Computed values

formula  symmetry  method  remark  theoretical band-gap energy (incl. SOC) [eV]  expt.
orthorhombic Ti₅RhIr₆  #71  r2SCAN  -  0.00  -
orthorhombic Sc₆Mg₅Sb  #65  r2SCAN  -  0.00  -
tetragonal Mg₂Ir₄In₂B  #139  r2SCAN  -  0.00  -
hexagonal TiTaSnC  #187  r2SCAN  -  0.00  -
monoclinic Nb₂PtSe₂S₄  #12  HSE06  -  0.00  -
La3Pt4Al4  Immm  r2SCAN  -  0.00  -
ScTiSnC  P-3m1  r2SCAN  -  0.00  -
tetragonal Ta₄Nb₃Pd  #123  r2SCAN  -  0.00  -
hexagonal La₂BiAs  #194  HSE06  -  0.00  -
monoclinic Fe₂Rh₅Pt₅  #12  r2SCAN  -  0.00  -
tetragonal MgAu₇Al₂  #139  r2SCAN  -  0.00  -
rhombohedral Hg₃(BF₄)₂  #166  HSE06  -  0.00  -
tetragonal SrHfZrIr₂  #119  r2SCAN  -  0.00  -
Zr10CoBi6  P-31m  r2SCAN  -  0.00  -
orthorhombic La₂Au₃Ga  #44  r2SCAN  -  0.00  -
Cu2IrGa  P4/mmm  r2SCAN  -  0.00  -
triclinic AgTi₂Te₄  #2  r2SCAN+rVV10  -  0.00  -
orthorhombic Pd₅Bi₃  #63  r2SCAN  -  0.00  -
tetragonal Mn₃Pt₄Al  #139  r2SCAN  -  0.00  -
orthorhombic Sc₄TaN₅  #71  HSE06  -  0.00  -
monoclinic Na₄HoNp₃N₈  #12  r2SCAN  4f levels left out  0.07  -
rhombohedral FeIr₂Al₄  #166  r2SCAN  -  0.00  -
tetragonal CaSbSe₂F  #129  HSE06  -  0.10  -
orthorhombic Cu₃Sn  #63  r2SCAN  -  0.00  Cu3Sn (phase not stated): band gap 0 eV (a metal, no gap)
tetragonal TiIrAuZn  #99  r2SCAN  -  0.00  -
tetragonal NaCmNb₄O₁₂  #139  HSE06  -  2.70  -
monoclinic Hf₂TiPd₄P₄  #6  HSE06  -  0.00  -
monoclinic Rb₂PuZrSe₄  #10  r2SCAN+rVV10  -  0.00  -
tetragonal Ca₂Pt₄AlSi₃  #115  r2SCAN  -  0.00  -
tetragonal Sr₂Pt₄AuAs₃  #115  r2SCAN  -  0.00  -
K4NpPu3O8  R-3m  r2SCAN+U  -  0.83  -
trigonal SbSe  #164  HSE06  -  0.00  -